Calculated properties

[r2SCAN+SOC] ThTiB₄ (Cmmm), Lu_Th center, substituted fraction x = 1/4 (remark: doubtful: it includes the strain energy of another functional's geometry): energy of substitution = 0.11 eV
[r2SCAN+D3(BJ)] WMoS₃Te (P3m1), P_S center (site 1 of 3), substituted fraction x = 1/12: energy of substitution = 1.60 eV